Computed values

Within vdW-DF-C09, V$_3$Ti [P4/nmm] is found to have an electronic density of states near the Fermi level (within about 0.2 eV) of 1.741 states/eV per atom.
Within DFT-PBEsol, Mo$_2$Nb$_6$Hf(100) [C2/m] (film 9.8 angstroms in thickness) is found to have an electronic density of states near the Fermi level (within about 0.2 eV) of 1.186 states/eV per atom.
Within WC, a (110) film of SnAs (about 12 Å thick, with Al for the outermost Sn) (remark: doubtful) is found to have an electronic density of states near the Fermi level (within about 0.2 eV) of 0.408 states/eV per atom.
Within AM05, the (100) surface of HfRhNiZn [I-4m2] (4.0 Å film) is found to have an electronic density of states near the Fermi level (within about 0.2 eV) of 0.681 states/eV per atom.
Cu$_2$CoSc$_3$ [P4/mmm] was studied in r2SCAN+rVV10, where its electronic density of states near the Fermi level (within about 0.2 eV) equals 0.616 states/eV per atom, its DOS spin polarization near E$_F$ equals 11.30 % and its max. atomic spin moment m$_s$ equals 1.272 μB.
Within DFT-PBEsol, Ni$_2$Pt$_4$CoFe(100) [I4/mmm] (film 9.5 angstroms in thickness) is found to have an electronic density of states near the Fermi level (within about 0.2 eV) of 1.333 states/eV per atom, a DOS spin polarization near E$_F$ of -45.33 % and a max. atomic spin moment m$_s$ of 3.174 μB.
Within DFT (LDA), AuNi$_2$La$_2$ [Cmmm] is found to have an electronic density of states near the Fermi level (within about 0.2 eV) of 0.798 states/eV per atom.
Within AM05, NiPt$_3$RhW(010) [Cmcm] (film 14.0 angstroms in thickness) is found to have an electronic density of states near the Fermi level (within about 0.2 eV) of 1.117 states/eV per atom.